DFT results

gas-phase dissociative ionization e⁻ + Mo(NtBu)(OH)2 → Mo(OH)2 + NtBu⁺ (rearranged) + 2 e⁻ / B2GP-PLYP-D3(BJ)//ωB97X-D3(BJ) (remark: not checked against measurements; a ground state's spin is unsure) / thermochemical reaction threshold ΔE(0 K): 11.25 eV
wurtzite GaN, substitutional Fe impurity at the Ga site (Fe_Ga), orientation-averaged, defect charge +1, spin moment 4 μB, concentration 1·10²⁰ cm⁻³, neglecting scattering by free electrons and holes / HSE06 (partly with r2SCAN force constants) + T-matrix and Boltzmann transport (remark: the same calculation in r2SCAN missed its lab check on dopants that give free carriers; the defect's scattering is probably a little low; leaves out scattering by the defect's spin or reorientation; from a small supercell, whose images affect the defect strongly) / reduction in lattice thermal conductivity at 300 K: 36 % / increase in thermal resistivity at 300 K: 2.4 m K/kW
In dangling bond (back-bonded to two P and one O) near the Al2O3/In-terminated InP(001) interface, 0.4 Å into the InP from interface 2, the lower cation-terminated (001) face of InP against Al2O3, total charge 0, reaction: In-H → bare In + H in a nearby bond / HISS + transition-state theory with a kT/h prefactor (remark: one path at one site in one model; the bonds that change differ from those named; not checked against measurements) / log10 of the zero-point-energy-corrected forward reaction frequency in Hz (s⁻¹) at 125 °C: -3.2 / log10 of the zero-point-energy-corrected forward reaction frequency in Hz (s⁻¹) at 400 °C: 3.6
clean Cu(111), reaction Hf(MeCp)2Me(OMe) → Hf(MeCp)2(OMe)* + Me* (Hf(MeCp)2Me(OMe) = methoxo(methyl)bis(methylcyclopentadienyl)hafnium) at a full inhibitor layer of acetic acid (bound by AcOH → C2H3O2* + ½ H2; 6.7 per nm²), 1.48 nm² surface unit cell, gas-phase pressure of 10 Pa / transition-state theory on optB88-vdW//r2SCAN+rVV10 (remark: not checked against measurements; a higher saddle may lie on the way; a lower path may exist; a product has no bond to the surface, and might desorb; an unconfirmed saddle; its electronic state is in doubt; the inhibitors move aside, over an unknown barrier; the product can fall back, so it assumes a further step that takes 1 s; with estimated vibrations) / log10(r_net / s⁻¹) per site at 150 °C, competing reactions neglected: -26.3 / log10(r_net / s⁻¹) per site at 250 °C, competing reactions neglected: -23.7 / log10(r_net / s⁻¹) per site at 350 °C, competing reactions neglected: -22.3
monoclinic ZrO2 (P21/c), Si on Zr's site next to interstitial H, charge -1 / DFT (r2SCAN) (remark: such values missed their lab check) / initial-state O 1s core-level binding-energy shift relative to the perfect crystal (single atom 2.0 Å from the defect center, lower value of the 2 inequivalent sites at that distance): 0.38 eV / initial-state ΔEB(O 1s) w.r.t. perfect crystal (one atom at r = 2.0 Å from defect center, higher-valued of 2 site types at this r): 0.44 eV / O 1s initial-state CLS (binding-energy scale, perfect-crystal reference) of one atom at a distance of 2.1 Å from the defect centre: 0.45 eV / oxygen 1s initial-state chemical shift in binding energy, referenced to the perfect lattice and averaged over the 2 atoms in the lower-valued of 2 distinct sets lying 2.5 Å from the centre of the defect: -0.74 eV / initial-state ΔEB(O 1s) w.r.t. perfect crystal (one atom at r = 2.5 Å from defect center, higher-valued of 2 site types at this r): -0.63 eV / O 1s initial-state CLS (binding-energy scale, perfect-crystal reference) of one atom at a distance of 2.6 Å from the defect centre: -0.72 eV
orthorhombic (Pca2_1) Hf0.5Zr0.5O2(001) ferroelectric capacitor with W(110) electrodes at zero bias, 8 cation planes thick, ordered alloy, bcc W strained to fit the film, abrupt single-domain model, polarization counted from cubic fluorite, with 1/2 O added and 1/2 H added for each outermost cation at its top interface, polarized away from the top interface / r2SCAN+rVV10 (remark: not checked against measurements) / through-thickness electric field in the film (positive along P, negative against it): 1.2 MV/cm
combined attack of HF and H3O⁺ in aqueous solution that cleaves the Si–N bond at a Si(NH2)-NH vertex of the Si4(NH)6 cage (silicon nitride cluster model, H on the other vertices), explicit solvation by 3 extra waters, 1 molar etchant in preassociated form, direct channel, not via an adduct / LC-ωPBE-D3(BJ)/SMD//B3LYP-D4 (remark: this method missed its lab check; ωB97M-V's Si-N barriers are far below those from measured etch rates) / overall free-energy barrier ΔG‡ (25 °C, largest climb from the reactants or any earlier minimum): 16.1 kJ/mol / log₁₀(k_TST/s⁻¹) per bond (25 °C, [preassociated etchant] = 1 M): 10.0
gaseous ZrCl4(CO) / PBE0-D3(BJ) / shortest Zr-Cl bond in the coordination sphere of the central atom: 2.324 Å / r_max(Zr–Cl), central atom to ligand: 2.341 Å / Zr-C internuclear separation (center-ligand): 2.576 Å / partial charge on the central Zr from IAO population analysis: 1.21 e / central-atom Zr charge from Bader charge analysis: 2.39 e
cubic titanium nitride TiN (No. 225), Mo impurity, rich limits from the elemental reference phases or the onset of spontaneous vacancy formation, neglecting secondary compound phases / RPBE on r2SCAN geometries (remark: the same calculation in r2SCAN missed its lab check) / Ti-rich equilibrium activation enthalpy of diffusion via V_Ti, with its most stable site as the zero of energy: 5.56 eV / activation energy for Ti-vacancy-mediated diffusion at equilibrium under N-rich conditions, referenced to the most stable site: 3.79 eV
pair of neutral Ga and Kr atoms in vacuum, lowest potential curve found, separated-atom asymptote set to zero / scalar-relativistic CCSD(T) (remark: not checked against measurements) / pair potential V(r) at r = 2.4 Å: 0.958 eV / pair potential V(r) at r = 2.6 Å: 0.490 eV / pair potential V(r) at r = 2.8 Å: 0.236 eV / pair potential V(r) at r = 3 Å: 0.100 eV / pair potential V(r) at r = 3.25 Å: 0.019 eV
S substitution for Ni at the Σ11 (113)[1-10] symmetric tilt GB in fluorite NiSi2, lowest-energy site, one solute atom per 0.72 nm² / DFT (r2SCAN) / r_min(S–Si) measured from the solute: 2.12 Å / r_min(S–Ni) measured from the solute: 2.84 Å / Bader partial charge of the S impurity atom: -1.47 e / site volume of the S solute from Voronoi tessellation: 16.9 Å³
amorphous indium gallium zinc oxide with an atomic ratio of In:Ga:Zn = 1:1:2, O atom (bonded to 2 Ga and 2 Zn; 3.09 Å from the defect) at an O vacancy holding one H (charge -1; as H on metal; the missing O was bonded to 1 In and 2 Zn; nearest metals Zn at 1.6 Å, Zn at 1.9 Å, In at 2.0 Å, Zn at 3.0 Å and Zn at 3.1 Å) / DFT (r2SCAN) (remark: not checked against measurements; a learned potential made the glass; it may ionize in a larger cell; metals trap two of the electrons, and in HSE06 such forms are almost never as stable as charge +1; without the cell's charged background, about 0.2 eV higher per unit of positive charge; with the core hole its sign may differ) / initial-state O 1s core-level binding energy shift relative to the O average in the defect-free film: 0.30 eV / change in the atom's initial-state O 1s binding energy on introducing the defect: 0.00 eV